Computed values

amorphous phase of MgSiO3, one Ar atom, at one cell's bottleneck, in a ring of 5 Mg, 2 Si and 7 O atoms, centred 1.27 Å from the nearest atom of the undisturbed glass, closest contact Ar to O 2.48 Å by PBE0-D3(BJ) on r2SCAN+rVV10 geometries (remark: not checked against measurements; a learned potential made the glass; bonds of the glass change) => permeation activation energy EP (maximum along the most favorable pathway through the glass, measured from the free gas) 2.70 eV, migration barrier from the lowest-energy site to the highest saddle point on the most favorable path through the glass 2.71 eV
amorphous phase of GeSe2, one HF molecule by r2SCAN on r2SCAN+rVV10 geometries (remark: not checked against measurements; a learned potential made the glass; in some cells a lower path may be missing, or what the saddle joins is unconfirmed, or the top is approximate, as no saddle converged) => overall permeation barrier along the optimal minimum-energy path (MEP) through the glass, referenced to the isolated gas species (5-cell median) 0.10 eV, activation energy for diffusion, from the most stable site to the top of the easiest path through the glass (median of 5 cells) 0.44 eV